First-principles data

formula; symmetry; system; functional; remark; result
gas-phase dissociation Mo(tBu)Cl5 → MoCl5 + tBu; -; -; ωB97M-V//ωB97X-D3(BJ); "not checked against measurements; the neutral has a lower form"; bond dissociation energy at 0 K 0.07 eV
the reactant complex of the gas-phase protolysis SiH3N(CH3)2 + HCl → SiH3Cl + HN(CH3)2; -; singlet; PW6B95-D3(BJ)//ωB97X-D3(BJ); not checked against measurements; enthalpy at 298 K relative to the separated reactants -27.5 kJ/mol
Pt2CuIn; P4/mmm; -; RPBE; not checked against measurements; "product ρλ of resistivity and mean free path (constant mean free path, along a) 19.2 ×10⁻¹⁶ Ω m²; product ρλ of resistivity and mean free path (constant mean free path, along c) 12.1 ×10⁻¹⁶ Ω m²; product ρλ of resistivity and mean free path (constant mean free path, averaged over directions) 16.1 ×10⁻¹⁶ Ω m²"
carbon; Fd-3m; substitutional Cl (Cl_C), charge +2, spin 1/2, about C3v symmetry, nucleus: C with 3 C at 1.48 Å and 1 Cl at 2.05 Å, with the most spin; r2SCAN on HSE06 geometries; -; net spin on the atom (in its Voronoi cell) 0.575 electrons
a-Ga2O3; -; "O atom (bonded to 4 Ga; 2.66 Å from the defect) at an O vacancy holding two H (charge 0; as two H on metals; the missing O was bonded to 3 Ga; nearest metals Ga at 1.7 Å, Ga at 1.9 Å, Ga at 2.1 Å, Ga at 2.9 Å and Ga at 3.2 Å)"; DFT (r2SCAN); "not checked against measurements; a learned potential made the glass; with the core hole its sign may differ"; "initial-state O 1s binding-energy shift (relative to its element's mean in the defect-free film) 0.19 eV; initial-state O 1s binding-energy shift (relative to the same atom without the defect) 0.15 eV"
reaction 3/2 Zn(C2H5)2(g) + 1/2 [RhCl3]2(g) → Rh(s) + 3/2 ZnCl2(g) + 3/2 C2H4(g) + 3/2 C2H6(g); -; -; CCSD(T) with measured sublimation enthalpies; -; reaction enthalpy at 298 K -4.75 eV
Mo(HBr)NBr2/β-Mo2N(001) (mixed Mo/N termination); -; -; rev-vdW-DF2; "a bond is so stretched that an adsorbate may be little more than its pieces; some starts fell apart, so it may be short-lived"; "shortest bond from adsorbate Mo to surface Mo 2.71 Å; shortest bond from adsorbate Br to surface Mo 2.66 Å; shortest bond from adsorbate N to surface Mo 2.06 Å; Br-H bond length within the adsorbate 1.52 Å; longest Mo-Br bond length within the adsorbate 2.62 Å; Mo-N bond length within the adsorbate 1.72 Å"
CH3NH(ads) → CH3(ads) + NH(ads) on RhSi(011) with Si termination, MnP structure type, axes b < a < c; -; -; harmonic transition-state theory on r2SCAN+rVV10//rev-vdW-DF2; the same calculation in rev-vdW-DF2 missed its lab check on barriers; "log10 of the forward rate constant in s⁻¹ (200 °C) -18.0; log10 of the forward rate constant in s⁻¹ (300 °C) -12.7; log10 of the forward rate constant in s⁻¹ (400 °C) -9.0; log10 of the backward rate constant in s⁻¹ (300 °C, per site at unit coverages) -9.1"
tungsten silicide; I4/mmm; randomly distributed substitutional B on Si sites, 3.2 per 100 lattice sites, or 5% of the Si sites; DFT-PBEsol; -; "root-mean-square displacement of the atoms from their lattice sites 0.04 Å; largest principal strain against the perfect crystal at equal volume (in any cell, uncertain by up to 2 points) 0.4 %"
polar Pca2₁ phase of ZrO2 with 6.25 cat.% Ce; -; (001) film at -1% biaxial strain, one quasi-random Zr30Ce2O64 cell; r2SCAN+rVV10; not checked against measurements; "mean static permittivity (at fixed strain) 25.4; static permittivity normal to the film (at fixed strain) 28.2; mean optical permittivity 5.19; static permittivity along the long axis a (at fixed strain) 21.6; static permittivity along b (at fixed strain) 26.4; static permittivity along the polar axis c (at fixed strain) 28.2"
the transition state in the aqueous cleavage of the Y-O bond of Y(OH)2(H2O)-OY(OH)2(H2O) (a cluster model of Y2O3) by acid hydrolysis with H3O⁺; -; "3 further explicit waters, etchant at 1 mol/L, hydrolysis; at this point: Y-O breaks"; B3LYP-D4/C-PCM; -; "Y-O distance (bond to the leaving group) 3.248 Å; magnitude of the imaginary frequency 120 cm-1"
Nb/N co-doped o-Hf0.5Zr0.5O2 (nonpolar Pbcn, Nb on 6.25% of cation sites, N on 3.12% of anion sites); -; stress-free, one quasi-random Hf15Zr15Nb2O62N2 cell; DFT-PBEsol; not checked against measurements; energy relative to the polar Pca21 phase 75.9 meV per formula unit
chlorine substituting for sulfur in a free-standing black-phosphorus-like puckered GeS monolayer; -; -; rev-vdW-DF2; -; most stable charge with Fermi level in mid gap 1 e
Ga(CH3)3 + OH → Ga(CH2)(CH3)2 + H2O (abstraction, gas phase); -; -; PW6B95-D3(BJ)//ωB97X-D3(BJ); -; reaction enthalpy at 298 K -72.7 kJ/mol
gaseous SeBr4; -; name: selenium tetrabromide; ωB97M-V//ωB97X-D3(BJ); -; "Br 4p share of the orbital emptied by vertical ionization 88 %; Se 4s share of the orbital emptied by vertical ionization 6 %; Se 4p share of the orbital emptied by vertical ionization 4 %; root-mean-square radius of the orbital emptied by vertical ionization 2.7 Å"
reaction NbH2(Cp)* → NbH2* + (Cp)* on Si-terminated NbSi2(10-12); -; -; optB88-vdW//rev-vdW-DF2; "this method puts whole depositions too far uphill; the surface itself rearranges"; reaction energy (each species adsorbed separately) 1.87 eV